Computed values

compound; case; theory; remark; result
polar Pca2₁ HfO2 containing Gd on 12.5% of cation sites together with compensating O-site vacancies on 3.12% of O sites; coherently strained (111) film, +2% biaxial, disorder represented by one Hf28Gd4O62 quasirandom cell, single ferroelectric domain, 1-axis long, 3-axis parallel to the fluorite-referenced polarization; PBEsol; not checked against measurements; "piezoelectric constant e31 -1.15 C/m²; piezoelectric constant e32 -1.56 C/m²; piezoelectric constant e15 -0.12 C/m²; piezoelectric constant e24 1.15 C/m²"
wurtzite GaN containing 16.7 at.% boron relative to total cations; (0001) film, equibiaxial strain -1%, one SQS realization (Ga40B8N48), single polarization domain; r2SCAN+rVV10; not checked against measurements; "piezoelectric constant e31 -0.50 C/m²; piezoelectric constant e15 -0.29 C/m²; piezoelectric constant e31,f of a clamped film -0.49 C/m²"